DFT results

## yttrium ruthenium silicide (Y2RuSi2) (C2/m)
DFT (r2SCAN) results
C44: 73.0 GPa
C55: 55.1 GPa
C66: 85.8 GPa
C15: -14.4 GPa
C25: -3.6 GPa
C35: 8.4 GPa

## SbO(AsO4) (C2/c)
DFT (r2SCAN) results
C11: 95.6 GPa
C12: 67.6 GPa
C13: 55.5 GPa
C22: 148 GPa
C23: 51.2 GPa
C33: 221 GPa

## lanthanum silver gold silicide (La2AgAu4Si3) (P-4m2)
DFT (r2SCAN) results
unscreened intraband plasma energy: 4.22 eV
minimum unscreened plasma energy over polarizations: 3.59 eV
lowest volume plasmon energy Ep: 12.73 eV
opaque-surface solar absorptance α_sol: 44 %
daylight transmittance of a 10 nm film: 24 %
hyperbolic bandwidth: 0.00 eV

## intermetallic ScZrRu2 (Fm-3m)
DFT (r2SCAN) results
plasma frequency ωp: 6.00 eV
square root of the mean-square Fermi velocity: 7.73 ×10⁵ m/s
product of electrical resistivity ρ and carrier mean free path λ: 10.9 ×10⁻¹⁶ Ω m²

## K2PbTe3O12 (R-3m)
r2SCAN with spin–orbit coupling results
r2SCAN+SOC band gap: 1.44 eV

## In(SeO3)F (P21/m)
DFT (r2SCAN) results
effective hole mass mh along the reciprocal axis a*: 0.76 m_0
c-axis hole effective mass: 4.7 m_0
mh* along b: 6.2 m_0

## intermetallic CaAu3Ga4 (P4/mmm)
DFT (r2SCAN) results
rigidity modulus: 19.5 GPa
Young's modulus: 54.3 GPa
Poisson's ratio σ: 0.39
density ρ: 9.48 g/cm^3
modulus of hydrostatic compression: 82.2 GPa
universal anisotropy index A^U: 0.59

## calcium nickel oxide (CaNi2O4) (C2/m)
r2SCAN+U results
mh* along b: 0.98 m_0
hole effective mass along the a axis: 1.4 m_0
hole effective mass perpendicular to the ab plane: 35 m_0